Simulation summary

r2SCAN predicts that P-doped 4H-SiC (P6₃mc, 1.56% of C sites substituted, 7.6×10²⁰ cm⁻³) (periodic array of neutral dopants, site beside 4 Si (hexagonal), at the undoped r2SCAN lattice, a competing form, moved to the site beside 4 Si (quasi-cubic), site symmetry 3m) (remark: not checked against measurements) has an energy relative to the preferred form with site symmetry 3m of 0.01 eV, a mean nearest-neighbor distance of P of 2.146 Å, a shortest nearest-neighbor distance of P of 2.145 Å, a longest nearest-neighbor distance of P of 2.148 Å and a displacement of P from the lattice site of 0.02 Å.
r2SCAN gives 4H-SiC (P63mc) with a substitutional Ge concentration of 1.0×10²¹/cm³ (2.08% of Si lattice sites) (periodic array of neutral dopants, site beside 4 C (hexagonal), at the undoped r2SCAN lattice, a competing form, moved to the site beside 4 C (quasi-cubic), site symmetry 3m) (remark: not checked against measurements) an energy relative to the preferred form with site symmetry 3m of 0.04 eV, a mean nearest-neighbor distance of Ge of 1.956 Å, a shortest nearest-neighbor distance of Ge of 1.955 Å, a longest nearest-neighbor distance of Ge of 1.957 Å and a displacement of Ge from the lattice site of 0.01 Å.
r2SCAN gives 4H-SiC (P63mc) with a substitutional Al concentration of 3.0×10²¹/cm³ (6.25% of C lattice sites) (periodic array of neutral dopants, site beside 4 Si (hexagonal), at the undoped r2SCAN lattice, a competing form, moved to the site beside 4 Si (quasi-cubic), site symmetry 3m) (remark: not checked against measurements) an energy relative to the preferred form with site symmetry 3m of 0.10 eV, a mean nearest-neighbor distance of Al of 2.163 Å, a shortest nearest-neighbor distance of Al of 2.141 Å, a longest nearest-neighbor distance of Al of 2.171 Å and a displacement of Al from the lattice site of 0.12 Å.